Calculated properties

the gas-phase dissociative electron attachment e⁻ + HfCp2(OMe)2 → HfCp2(OMe)⁻ + OCH3 was studied in PBE0-D3(BJ)//ωB97X-D3(BJ) (remark: not checked against measurements), where its thermochemical threshold Eth(0 K) equals 4.09 eV. Within r2SCAN-D4//ωB97X-D3(BJ), the gas-phase dissociative ionization e⁻ + InH3(CO) → InH2(CO)⁺ + H + 2 e⁻ (remark: not checked against measurements) is found to have a thermochemical threshold Eth(0 K) of 9.39 eV. the gas-phase dissociative ionization e⁻ + SiPhF3 → SiF3 + Ph⁺ + 2 e⁻ was studied in r2SCAN-D4//ωB97X-D3(BJ) (remark: not checked against measurements), where its thermochemical threshold Eth(0 K) equals 12.60 eV. Within ωB97M-V//ωB97X-D3(BJ), the gas-phase dissociative ionization e⁻ + GaMe(OEt) → GaMe⁺ + OEt + 2 e⁻ (remark: not checked against measurements; a structure keeps a stray imaginary mode) is found to have a thermochemical threshold Eth(0 K) of 9.98 eV. the gas-phase dissociative electron attachment e⁻ + Nb(NtBu) → Nb⁻ + NtBu was studied in B2GP-PLYP-D3(BJ)//ωB97X-D3(BJ) (remark: not checked against measurements; an atom's spin-orbit lowering may be too small), where its thermochemical threshold Eth(0 K) equals 4.91 eV. Within ωB97M-V//ωB97X-D3(BJ), the gas-phase dissociative ionization e⁻ + ZnEt2(NMe3) → ZnEt(NMe3)⁺ + C2H5 + 2 e⁻ (remark: not checked against measurements) is found to have a thermochemical threshold Eth(0 K) of 7.55 eV. Within r2SCAN-D4//ωB97X-D3(BJ), the gas-phase ion-pair formation e⁻ + Mo(EtCp) → Mo⁺ + EtCp⁻ + e⁻ (remark: not checked against measurements) is found to have a thermochemical threshold Eth(0 K) of 7.89 eV. Within B2GP-PLYP-D3(BJ)//ωB97X-D3(BJ), the gas-phase ion-pair formation e⁻ + MeSH → SMe⁺ + H⁻ + e⁻ (parent molecule: methanethiol) (remark: not checked against measurements) is found to have a thermochemical threshold Eth(0 K) of 12.17 eV.